Computed values

Crystal; Symmetry; System; Theory; Result
GeSi₃; P3m1, trigonal; -3% biaxial strain in (0001), no Poisson relaxation; DFT-r2SCAN; "energy relative to the unstrained cell 29.96 meV/atom; mean in-plane stress, positive in tension -8.162 GPa"
AlN (aluminum nitride); -; -0.75% [112̄0] uniaxial strain; MEAM (force field); "energy relative to the unstrained cell 0.353 meV/atom; uniaxial stress, positive in tension -1.477 GPa"
Zn₂STe; R3m, rhombohedral; -1% [0001] uniaxial strain; Stillinger-Weber (force field); "energy relative to the unstrained cell 0.738 meV/atom; uniaxial stress, positive in tension -0.967 GPa"
YAlN₂; P3m1, trigonal; +3% biaxial strain in (0001), no Poisson relaxation; DFT-PBEsol; "energy relative to the unstrained cell 21.37 meV/atom; mean in-plane stress, positive in tension 7.819 GPa"